When ordered AlAs0.5Sb0.5 in R3m, rhombohedral is calculated with DFT (LDA), the elastic constant C13 is 34.62 GPa, the elastic constant C33 is 125.0 GPa and the elastic constant C44 is 29.93 GPa.